[r²SCAN with half a core hole] amorphous oxide of In and Zn in the atomic ratio 5:1, O atom (neighbours In at 2.06 Å (which has 5 O), In at 2.07 Å (6 O), In at 2.15 Å (6 O)), pristine structure from quench run 7, 1 eV line broadening, absolute energy scale set by the measured peak of ZnO (remark: not checked against measurements; a learned potential made the glass): oxygen K-edge photoabsorption cross section at peak 1 of 3 = 1.27 Mb, O K-edge absorption cross section at the 2nd of 3 peaks = 0.84 Mb, absolute height of the 3rd of 3 oxygen K-edge absorption peaks = 0.76 Mb
[r²SCAN with a full core hole] a-InGaZnO₄ at a low density of 4.75 g/cm³, O atom (neighbours Zn at 1.83 Å (which has 3 O), Ga at 1.85 Å (4 O), Ga at 2.15 Å (5 O)), pristine structure from quench run 8, 1 eV line broadening, absolute energy scale set by the measured peak of ZnO (remark: not checked against measurements; a learned potential made the glass): oxygen K-edge photoabsorption cross section at peak 1 of 4 = 1.04 Mb, O K-edge absorption cross section at the 2nd of 4 peaks = 0.68 Mb, absolute height of the 3rd of 4 oxygen K-edge absorption peaks = 0.72 Mb, oxygen K-edge X-ray absorption cross section at peak 4 of 4 = 0.48 Mb
[r²SCAN with a full core hole] amorphous In-Ga-Zn oxide (In:Ga:Zn = 1:4:1), O atom (of a hydroxyl; neighbours Ga at 2.01 Å (which has 5 O), Ga at 2.12 Å (6 O), In at 2.26 Å (5 O); H at 0.989 Å; 0.99 Å from the defect) at interstitial H (charge +1; as a hydroxyl; nearest metals Ga at 2.4 Å, Ga at 2.5 Å, Ga at 2.6 Å, Ga at 2.6 Å and In at 2.7 Å), 1 eV broadening, energy scale calibrated to ZnO's measured peak (remark: not checked against measurements; a learned potential made the glass): oxygen K-edge photoabsorption cross section at peak 1 of 2 = 1.32 Mb, O K-edge absorption cross section at the 2nd of 2 peaks = 0.89 Mb
[r²SCAN with a full core hole] amorphous In-Ga-Zn-O (In:Ga:Zn = 1:1:2), O atom (of a hydroxyl; neighbours Zn at 1.98 Å (which has 5 O), Zn at 2.05 Å (4 O), In at 2.33 Å (6 O); H at 1.002 Å; 1.0 Å from the defect) at interstitial H (charge +1; as a hydroxyl; nearest metals Zn at 2.2 Å, Zn at 2.4 Å, Zn at 2.5 Å, Ga at 2.5 Å and In at 2.7 Å), broadening width 1 eV, energies corrected to reproduce the experimental peak in ZnO (remark: not checked against measurements; a learned potential made the glass): oxygen K-edge photoabsorption cross section at peak 1 of 2 = 1.06 Mb, O K-edge absorption cross section at the 2nd of 2 peaks = 1.31 Mb
[r²SCAN with a full core hole] amorphous In-Ga-Zn oxide (In:Ga:Zn = 3:2:1), O atom (neighbours Ga at 1.86 Å (which has 4 O), Ga at 1.88 Å (4 O), In at 2.07 Å (5 O)), defect-free, quenched sample 2, 1 eV broadening, energy scale calibrated to ZnO's measured peak (remark: not checked against measurements; a learned potential made the glass): oxygen K-edge photoabsorption cross section at peak 1 of 3 = 1.14 Mb, O K-edge absorption cross section at the 2nd of 3 peaks = 0.88 Mb, absolute height of the 3rd of 3 oxygen K-edge absorption peaks = 0.86 Mb
[LAK with a full core hole on r²SCAN geometries] amorphous Ga-Zn oxide (Ga:Zn = 1:2), O atom (neighbours Zn at 1.86 Å (which has 2 O), Zn at 1.90 Å (4 O), Zn at 2.05 Å (4 O), Zn at 2.10 Å (4 O); 2.67 Å from the defect) at an O vacancy (charge 0; the missing O was bonded to 1 Ga and 3 Zn; nearest metals Zn at 1.4 Å, Ga at 1.7 Å, Zn at 2.5 Å, Zn at 2.7 Å and Zn at 2.8 Å), 1 eV broadening, energy scale calibrated to ZnO's measured peak (remark: not checked against measurements; a learned potential made the glass): oxygen K-edge photoabsorption cross section at peak 1 of 3 = 0.97 Mb, O K-edge absorption cross section at the 2nd of 3 peaks = 0.92 Mb, absolute height of the 3rd of 3 oxygen K-edge absorption peaks = 0.45 Mb
[r²SCAN with a full core hole] amorphous oxide of In and Zn in the atomic ratio 1:3, O atom (neighbours Zn at 1.94 Å (which has 4 O), Zn at 1.96 Å (4 O), In at 2.10 Å (5 O), Zn at 2.15 Å (4 O)), pristine structure from quench run 6, 1 eV line broadening, absolute energy scale set by the measured peak of ZnO (remark: not checked against measurements; a learned potential made the glass): oxygen K-edge photoabsorption cross section at peak 1 of 3 = 1.11 Mb, O K-edge absorption cross section at the 2nd of 3 peaks = 0.93 Mb, absolute height of the 3rd of 3 oxygen K-edge absorption peaks = 0.50 Mb
[LAK with a full core hole on r²SCAN geometries] amorphous In-Ga-Zn-O (In:Ga:Zn = 2:3:1), O atom (neighbours Ga at 1.91 Å (which has 5 O), In at 2.05 Å (5 O), In at 2.05 Å (5 O)), pristine structure from quench run 4, 1 eV line broadening, absolute energy scale set by the measured peak of ZnO (remark: not checked against measurements; a learned potential made the glass): oxygen K-edge photoabsorption cross section at peak 1 of 3 = 0.83 Mb, O K-edge absorption cross section at the 2nd of 3 peaks = 1.09 Mb, absolute height of the 3rd of 3 oxygen K-edge absorption peaks = 0.36 Mb
[r²SCAN with a full core hole] amorphous In-Ga-Zn-O (In:Ga:Zn = 10:1:1), O atom (of a hydroxyl; neighbours In at 2.14 Å (which has 5 O), In at 2.20 Å (6 O); H at 0.977 Å; 0.98 Å from the defect) at interstitial H (charge +1; as a hydroxyl; nearest metals In at 2.6 Å, Ga at 2.7 Å, In at 2.7 Å, In at 3.3 Å and In at 3.4 Å), broadening width 1 eV, energies corrected to reproduce the experimental peak in ZnO (remark: not checked against measurements; a learned potential made the glass; includes a lasting rearrangement of the glass): oxygen K-edge photoabsorption cross section at peak 1 of 3 = 1.37 Mb, O K-edge absorption cross section at the 2nd of 3 peaks = 1.10 Mb, absolute height of the 3rd of 3 oxygen K-edge absorption peaks = 0.34 Mb
[r²SCAN with a full core hole] amorphous In-Zn oxide (In:Zn = 1:1), O atom (neighbours Zn at 2.02 Å (which has 4 O), In at 2.12 Å (5 O), In at 2.16 Å (5 O), Zn at 2.26 Å (4 O); 1.61 Å from the defect) at an O vacancy (charge +2; the missing O was bonded to 2 In and 2 Zn; nearest metals Zn at 2.1 Å, Zn at 2.2 Å, In at 2.3 Å, In at 2.8 Å and In at 3.3 Å), 1 eV broadening, energy scale calibrated to ZnO's measured peak (remark: not checked against measurements; a learned potential made the glass): oxygen K-edge photoabsorption cross section at peak 1 of 3 = 1.02 Mb, O K-edge absorption cross section at the 2nd of 3 peaks = 0.95 Mb, absolute height of the 3rd of 3 oxygen K-edge absorption peaks = 0.51 Mb
[r²SCAN with half a core hole] amorphous oxide of In and Ga in the atomic ratio 2:1, O atom (neighbours Ga at 1.84 Å (which has 4 O), In at 2.18 Å (6 O), In at 2.20 Å (5 O); 2.19 Å from the defect) at an O vacancy (charge +2; the missing O was bonded to 2 In and 1 Ga; nearest metals In at 2.0 Å, In at 2.1 Å, Ga at 2.4 Å, In at 2.9 Å and Ga at 3.4 Å), broadening width 1 eV, energies corrected to reproduce the experimental peak in ZnO (remark: not checked against measurements; a learned potential made the glass; includes a lasting rearrangement of the glass): oxygen K-edge photoabsorption cross section at peak 1 of 2 = 1.08 Mb, O K-edge absorption cross section at the 2nd of 2 peaks = 0.98 Mb
[r²SCAN with half a core hole] amorphous oxide of Ga and Zn in the atomic ratio 2:1, O atom (neighbours Ga at 1.87 Å (which has 4 O), Ga at 1.89 Å (4 O), Ga at 1.92 Å (5 O)), pristine structure from quench run 6, 1 eV line broadening, absolute energy scale set by the measured peak of ZnO (remark: not checked against measurements; a learned potential made the glass): oxygen K-edge photoabsorption cross section at peak 1 of 3 = 1.27 Mb, O K-edge absorption cross section at the 2nd of 3 peaks = 0.97 Mb, absolute height of the 3rd of 3 oxygen K-edge absorption peaks = 0.44 Mb
[LAK with a full core hole on r²SCAN geometries] amorphous oxide of In and Ga in the atomic ratio 1:5, O atom (neighbours Ga at 1.88 Å (which has 5 O), Ga at 1.89 Å (5 O), Ga at 1.98 Å (4 O); 2.93 Å from the defect) at an O vacancy (charge 0; the missing O was bonded to 3 Ga; nearest metals Ga at 1.4 Å, Ga at 1.7 Å, Ga at 2.8 Å, Ga at 3.1 Å and Ga at 3.3 Å), broadening width 1 eV, energies corrected to reproduce the experimental peak in ZnO (remark: not checked against measurements; a learned potential made the glass; includes a lasting rearrangement of the glass): oxygen K-edge photoabsorption cross section at peak 1 of 4 = 0.80 Mb, O K-edge absorption cross section at the 2nd of 4 peaks = 0.63 Mb, absolute height of the 3rd of 4 oxygen K-edge absorption peaks = 0.85 Mb, oxygen K-edge X-ray absorption cross section at peak 4 of 4 = 0.89 Mb
[r²SCAN with a full core hole] amorphous In-Ga-Zn-O (In:Ga:Zn = 2:1:3), O atom (neighbours Zn at 1.92 Å (which has 4 O), Zn at 1.94 Å (4 O), Zn at 1.97 Å (5 O), Zn at 1.98 Å (4 O)), pristine structure from quench run 7, 1 eV line broadening, absolute energy scale set by the measured peak of ZnO (remark: not checked against measurements; a learned potential made the glass): oxygen K-edge photoabsorption cross section at peak 1 of 3 = 0.73 Mb, O K-edge absorption cross section at the 2nd of 3 peaks = 0.96 Mb, absolute height of the 3rd of 3 oxygen K-edge absorption peaks = 0.85 Mb
[LAK with a full core hole on r²SCAN geometries] amorphous oxide of Ga and Zn in the atomic ratio 1:5, O atom (neighbours Zn at 1.95 Å (which has 3 O), Zn at 1.97 Å (4 O), Zn at 2.02 Å (4 O), Zn at 2.02 Å (4 O); 2.99 Å from the defect) at an O vacancy (charge 0; the missing O was bonded to 2 Ga and 1 Zn; nearest metals Ga at 1.5 Å, Ga at 1.5 Å, Zn at 2.1 Å, Zn at 3.0 Å and Zn at 3.4 Å), broadening width 1 eV, energies corrected to reproduce the experimental peak in ZnO (remark: not checked against measurements; a learned potential made the glass): oxygen K-edge photoabsorption cross section at peak 1 of 3 = 0.92 Mb, O K-edge absorption cross section at the 2nd of 3 peaks = 0.83 Mb, absolute height of the 3rd of 3 oxygen K-edge absorption peaks = 0.48 Mb
[r²SCAN with half a core hole] amorphous In-Ga-Zn oxide (In:Ga:Zn = 4:2:3), O atom (neighbours Zn at 1.96 Å (which has 4 O), In at 2.02 Å (5 O), In at 2.08 Å (5 O)), defect-free, quenched sample 5, 1 eV broadening, energy scale calibrated to ZnO's measured peak (remark: not checked against measurements; a learned potential made the glass): oxygen K-edge photoabsorption cross section at peak 1 of 3 = 0.82 Mb, O K-edge absorption cross section at the 2nd of 3 peaks = 0.90 Mb, absolute height of the 3rd of 3 oxygen K-edge absorption peaks = 0.78 Mb
[r²SCAN with a full core hole] amorphous In-Ga-Zn oxide (In:Ga:Zn = 1:2:1), O atom (neighbours Ga at 1.90 Å (which has 5 O), Ga at 1.92 Å (4 O), Zn at 2.08 Å (4 O), Zn at 2.31 Å (4 O)), defect-free, quenched sample 8, rearranged to a lower form, 1 eV broadening, energy scale calibrated to ZnO's measured peak (remark: not checked against measurements; a learned potential made the glass): oxygen K-edge photoabsorption cross section at peak 1 of 2 = 1.22 Mb, O K-edge absorption cross section at the 2nd of 2 peaks = 1.14 Mb
[LAK with a full core hole on r²SCAN geometries] amorphous In-Ga-Zn-O (In:Ga:Zn = 3:1:1), O atom (neighbours Zn at 1.98 Å (which has 5 O), Zn at 2.08 Å (6 O), In at 2.14 Å (5 O), In at 2.18 Å (5 O)), pristine structure from quench run 8, 1 eV line broadening, absolute energy scale set by the measured peak of ZnO (remark: not checked against measurements; a learned potential made the glass): oxygen K-edge photoabsorption cross section at peak 1 of 4 = 0.79 Mb, O K-edge absorption cross section at the 2nd of 4 peaks = 0.83 Mb, absolute height of the 3rd of 4 oxygen K-edge absorption peaks = 0.56 Mb, oxygen K-edge X-ray absorption cross section at peak 4 of 4 = 0.35 Mb
[r²SCAN with half a core hole] amorphous oxide of In and Ga in the atomic ratio 1:2, mean spectrum of 8 random O atoms, pristine structure from quench run 8, 1 eV line broadening, absolute energy scale set by the measured peak of ZnO (remark: not checked against measurements; a learned potential made the glass): height of the only peak in the O K-edge absorption cross-section = 1.09 Mb
[LAK with a full core hole on r²SCAN geometries] amorphous oxide of In and Zn in the atomic ratio 1:2, O atom (neighbours Zn at 1.94 Å (which has 4 O), Zn at 1.97 Å (4 O), Zn at 2.00 Å (4 O), In at 2.19 Å (4 O); 3.15 Å from the defect) at an O vacancy (charge 0; the missing O was bonded to 1 In and 3 Zn; nearest metals Zn at 1.6 Å, In at 1.6 Å, Zn at 2.2 Å, Zn at 2.8 Å and In at 3.3 Å), broadening width 1 eV, energies corrected to reproduce the experimental peak in ZnO (remark: not checked against measurements; a learned potential made the glass; it may ionize in a larger cell): oxygen K-edge photoabsorption cross section at peak 1 of 3 = 0.98 Mb, O K-edge absorption cross section at the 2nd of 3 peaks = 0.77 Mb, absolute height of the 3rd of 3 oxygen K-edge absorption peaks = 0.78 Mb
[r²SCAN with half a core hole] amorphous oxide of Ga and Zn in the atomic ratio 5:1, O atom (neighbours Ga at 1.88 Å (which has 4 O), Ga at 1.98 Å (4 O), Zn at 2.00 Å (4 O)), pristine structure from quench run 8, 1 eV line broadening, absolute energy scale set by the measured peak of ZnO (remark: not checked against measurements; a learned potential made the glass): oxygen K-edge photoabsorption cross section at peak 1 of 3 = 1.21 Mb, O K-edge absorption cross section at the 2nd of 3 peaks = 0.88 Mb, absolute height of the 3rd of 3 oxygen K-edge absorption peaks = 0.66 Mb
[r²SCAN with half a core hole] amorphous In-Ga-Zn-O (In:Ga:Zn = 2:1:2), O atom (neighbours Ga at 1.88 Å (which has 4 O), In at 2.06 Å (4 O), In at 2.23 Å (6 O); 1.68 Å from the defect) at an O vacancy (charge +2; the missing O was bonded to 1 In, 1 Ga and 1 Zn; nearest metals Ga at 1.9 Å, Zn at 2.0 Å, In at 2.6 Å, Ga at 3.3 Å and Ga at 3.3 Å), broadening width 1 eV, energies corrected to reproduce the experimental peak in ZnO (remark: not checked against measurements; a learned potential made the glass; includes a lasting rearrangement of the glass): oxygen K-edge photoabsorption cross section at peak 1 of 2 = 1.10 Mb, O K-edge absorption cross section at the 2nd of 2 peaks = 0.75 Mb
[LAK with a full core hole on r²SCAN geometries] amorphous oxide of In and Zn in the atomic ratio 1:5, O atom (neighbours Zn at 1.98 Å (which has 4 O), Zn at 1.99 Å (4 O), Zn at 2.00 Å (4 O), Zn at 2.06 Å (4 O)), pristine structure from quench run 1, 1 eV line broadening, absolute energy scale set by the measured peak of ZnO (remark: not checked against measurements; a learned potential made the glass): oxygen K-edge photoabsorption cross section at peak 1 of 3 = 1.25 Mb, O K-edge absorption cross section at the 2nd of 3 peaks = 0.53 Mb, absolute height of the 3rd of 3 oxygen K-edge absorption peaks = 0.40 Mb
[r²SCAN with a full core hole] amorphous oxide of In and Ga in the atomic ratio 3:1, O atom (of a hydroxyl; neighbours Ga at 2.05 Å (which has 6 O), In at 2.15 Å (6 O); H at 0.973 Å; 0.97 Å from the defect) at interstitial H (charge +1; as a hydroxyl; nearest metals Ga at 2.2 Å, In at 2.6 Å, In at 3.0 Å, Ga at 3.1 Å and In at 3.2 Å), broadening width 1 eV, energies corrected to reproduce the experimental peak in ZnO (remark: not checked against measurements; a learned potential made the glass): oxygen K-edge photoabsorption cross section at peak 1 of 4 = 1.38 Mb, O K-edge absorption cross section at the 2nd of 4 peaks = 0.80 Mb, absolute height of the 3rd of 4 oxygen K-edge absorption peaks = 0.64 Mb, oxygen K-edge X-ray absorption cross section at peak 4 of 4 = 0.52 Mb
[r²SCAN with a full core hole] amorphous Ga₂O₃, O atom (neighbours Ga at 1.79 Å (which has 4 O), Ga at 1.82 Å (5 O)), pristine structure from quench run 6, 1 eV line broadening, absolute energy scale set by the measured peak of ZnO (remark: not checked against measurements; a learned potential made the glass): oxygen K-edge photoabsorption cross section at peak 1 of 2 = 1.02 Mb, O K-edge absorption cross section at the 2nd of 2 peaks = 0.73 Mb
[LAK with a full core hole on r²SCAN geometries] amorphous In-Ga-Zn oxide (In:Ga:Zn = 1:3:6), O atom (neighbours Zn at 1.92 Å (which has 4 O), Ga at 1.94 Å (5 O), Zn at 1.96 Å (4 O), Zn at 2.09 Å (4 O)), defect-free, quenched sample 7, 1 eV broadening, energy scale calibrated to ZnO's measured peak (remark: not checked against measurements; a learned potential made the glass): oxygen K-edge photoabsorption cross section at peak 1 of 4 = 0.91 Mb, O K-edge absorption cross section at the 2nd of 4 peaks = 0.65 Mb, absolute height of the 3rd of 4 oxygen K-edge absorption peaks = 0.84 Mb, oxygen K-edge X-ray absorption cross section at peak 4 of 4 = 0.53 Mb
[LAK with a full core hole on r²SCAN geometries] amorphous oxide of In and Ga in the atomic ratio 1:1, O atom (neighbours Ga at 1.94 Å (which has 4 O), Ga at 1.95 Å (4 O), Ga at 2.17 Å (5 O), In at 2.25 Å (5 O)), pristine structure from quench run 8, 1 eV line broadening, absolute energy scale set by the measured peak of ZnO (remark: not checked against measurements; a learned potential made the glass): oxygen K-edge photoabsorption cross section at peak 1 of 2 = 1.56 Mb, O K-edge absorption cross section at the 2nd of 2 peaks = 0.81 Mb
[LAK with a full core hole on r²SCAN geometries] amorphous In-Ga-Zn oxide (In:Ga:Zn = 2:2:1), O atom (of a hydroxyl; neighbours Ga at 1.88 Å (which has 4 O), Ga at 1.96 Å (4 O); H at 0.991 Å; 0.99 Å from the defect) at interstitial H (charge +1; as a hydroxyl; nearest metals Ga at 2.4 Å, Ga at 2.4 Å, In at 2.9 Å, In at 3.1 Å and Ga at 3.1 Å), 1 eV broadening, energy scale calibrated to ZnO's measured peak (remark: not checked against measurements; a learned potential made the glass): oxygen K-edge photoabsorption cross section at peak 1 of 2 = 1.30 Mb, O K-edge absorption cross section at the 2nd of 2 peaks = 1.22 Mb
[r²SCAN with half a core hole] amorphous In₂O₃, O atom (neighbours In at 2.09 Å (which has 6 O), In at 2.16 Å (5 O), In at 2.19 Å (5 O), In at 2.26 Å (6 O)), pristine structure from quench run 7, 1 eV line broadening, absolute energy scale set by the measured peak of ZnO (remark: not checked against measurements; a learned potential made the glass): oxygen K-edge photoabsorption cross section at peak 1 of 3 = 1.26 Mb, O K-edge absorption cross section at the 2nd of 3 peaks = 0.87 Mb, absolute height of the 3rd of 3 oxygen K-edge absorption peaks = 0.83 Mb
[r²SCAN with a full core hole] amorphous oxide of In and Zn in the atomic ratio 2:1, O atom (neighbours In at 2.09 Å (which has 4 O), In at 2.17 Å (6 O), In at 2.24 Å (6 O), In at 2.31 Å (6 O)), pristine structure from quench run 1, 1 eV line broadening, absolute energy scale set by the measured peak of ZnO (remark: not checked against measurements; a learned potential made the glass): oxygen K-edge photoabsorption cross section at peak 1 of 2 = 0.96 Mb, O K-edge absorption cross section at the 2nd of 2 peaks = 0.90 Mb
[r²SCAN with half a core hole] amorphous In-Ga-Zn oxide (In:Ga:Zn = 2:1:1), O atom (neighbours Ga at 1.84 Å (which has 4 O), Ga at 1.90 Å (4 O), In at 2.14 Å (5 O); 2.1 Å from the defect) at an O vacancy (charge +2; the missing O was bonded to 1 In, 2 Ga and 1 Zn; nearest metals In at 1.9 Å, Ga at 2.2 Å, Zn at 2.2 Å, Ga at 2.3 Å and Zn at 2.9 Å), 1 eV broadening, energy scale calibrated to ZnO's measured peak (remark: not checked against measurements; a learned potential made the glass): oxygen K-edge photoabsorption cross section at peak 1 of 3 = 0.54 Mb, O K-edge absorption cross section at the 2nd of 3 peaks = 0.81 Mb, absolute height of the 3rd of 3 oxygen K-edge absorption peaks = 1.25 Mb
[LAK with a full core hole on r²SCAN geometries] amorphous In-Ga-Zn-O (In:Ga:Zn = 4:1:1), O atom (of a hydroxyl; neighbours Zn at 2.12 Å (which has 5 O), In at 2.18 Å (5 O), In at 2.34 Å (6 O); H at 0.987 Å; 0.99 Å from the defect) at interstitial H (charge +1; as a hydroxyl; nearest metals In at 2.5 Å, Zn at 2.5 Å, In at 2.6 Å, In at 2.8 Å and In at 3.0 Å), broadening width 1 eV, energies corrected to reproduce the experimental peak in ZnO (remark: not checked against measurements; a learned potential made the glass): oxygen K-edge photoabsorption cross section at peak 1 of 2 = 1.09 Mb, O K-edge absorption cross section at the 2nd of 2 peaks = 1.47 Mb